Computed values

compound, space group, theory, remark, ΔH_mix relative to MgSe (F-43m) and HgSe (F-43m) [meV per atom]
MgHg3Se4, P-43m, HSE06 hybrid DFT, doubtful: it includes the strain energy of another functional's geometry, 8.660
ordered Mg₀.₇₅Hg₀.₂₅Se, "P-43m, No. 215", DFT-LDA, doubtful: it includes the strain energy of another functional's geometry, 7.058